Computed values

* PtTe2, sheet, +4% biaxial strain in its plane: optB88-vdW ΔE vs. the undeformed cell 36.62 meV atom⁻¹, mean in-plane 2D stress (positive = tensile) 2.915 N/m
* In2GaAlP4 (Cm), -1% biaxial strain in the (001) plane: CHGNet 0.3.0 (machine-learned potential) ΔE vs. the undeformed cell 0.793 meV atom⁻¹, average in-plane normal stress (+ tensile, − compressive) -0.500 GPa
* Ni4AgCuSn2 (R-3m), +0.75% biaxial strain in the (10-10) plane: MACE-MPA-0 (machine-learned potential) ΔE vs. the undeformed cell 0.622 meV atom⁻¹, average in-plane normal stress (+ tensile, − compressive) 0.965 GPa
* BaSrNb2O6 (P4/mmm), +3% biaxial strain in the (100) plane, other dimensions held: PBE (remark: doubtful) ΔE vs. the undeformed cell 29.23 meV atom⁻¹